Calculations on the (10-10) surface plane of hexagonal Ti3Nb3Ge2Si in P-62m (17.7 Å thick layer) with r2SCAN+SOC yield a surface energy of 2.29 J/m².
With r²SCAN, we obtain for MgCd2Y3Au2Ag in Amm2 a mass per unit volume of 8.291 g/cm^3, a mean NN distance of 2.879 Å, a unit cell dimension a of 3.976 Å, a unit-cell edge length b of 13.39 Å, a unit-cell edge length c of 7.655 Å and an average nearest-neighbor distance around Mg (CN = 12) of 3.196 Å.
With LDA, we obtain for Ba3SnO in Imma (remark: doubtful: it includes the strain energy of another functional's geometry) a formation energy of -1.63 eV atom⁻¹.
Calculations on tetragonal Y4SiGeS2 in I-4m2 with r²SCAN yield a unit cell dimension a of 5.714 Å and a unit-cell edge length c of 11.46 Å.
With OFR2, we obtain for the (10-10) surface plane of hexagonal HfTiSi in P-62m (18.0 Å thick layer) (remark: doubtful: it includes the strain energy of another functional's geometry) a surface energy of 2.51 J/m².
Calculations on a phosphorus-on-boron substitution in tetragonal magnesium boron nitride in P4/mmm (substituted fraction x = 1/8) with PBEsol (remark: doubtful: the moment doesn't fit the electron count, so bands are partly filled on this k-mesh) yield a total spin magnetic moment of the cell of 1.333 Bohr magnetons and a max. atomic spin moment ms of 0.119 Bohr magnetons.
Calculations on a germanium-on-silicon substitution (4-fold site) in orthorhombic La2Pt4AlSi3 in C222 (substituted fraction x = 1/9) with r²SCAN yield a density of states N(E) averaged over approximately EF ± 0.4 eV of 0.488 states/eV per atom.
Calculations on the (001) surface plane of orthorhombic Pb2CdTe3 in Immm (19.9 Å thick layer) with r2SCAN+rVV10 yield a calculated band gap of 0.37 eV.